Computed values

Task: estimate the r2SCAN result for Y3Co4B4N3 (space group I4/mmm).
Answer: volume-normalised absorption cross-section of a small spherical particle in water over 400–700 nm 18 μm²/μm³ and volume-normalised absorption cross-section of a small spherical particle in water over 700–1350 nm 5.5 μm²/μm³